{"compound": "Ca3Al2N4", "space_group": "C2/c, No. 15", "system": "-2% uniaxial strain along [001]", "method": "PET-OMat-S (machine-learned potential)", "energy relative to the unstrained cell [meV/atom]": 2.486, "uniaxial stress, positive in tension [GPa]": -2.947}